DFT-HSE06 run on tetragonal TaCuGe₂ (space group No. 129), neutral boron at an interstitial site (Bᵢ), 32-site supercell finished: density of electronic states g(E) within roughly 0.4 eV on either side of the Fermi level = 0.222 states/eV per atom
BLYP run on L12 FePd3 (space group Pm-3m), Rh substituting for Pd, 1 in 24 (remark: doubtful) finished: net spin magnetic moment per cell = 33.5 μB